At the ωB97X-D3(BJ) level, gaseous PMe2(SiMe3)⁺ (doublet, cation of: dimethyl(trimethylsilyl)phosphine) shows a P–C interatomic distance (central atom to ligand) of 1.799 Å, a d(P–Si) of 2.305 Å, a θ(C–P–C) of 109 deg and a C–P–Si interatomic angle of 117 deg.